First-principles data

With r2SCAN+rVV10, we obtain for hexagonal molybdenum disulfide (MoS2) [P63/mmc] (2H, uniaxial tensile stress along [2-1-10]) a gap between the layers (at 12.5% tensile strain) of 3.064 Å and a gap between the layers (at 15% tensile strain) of 3.053 Å.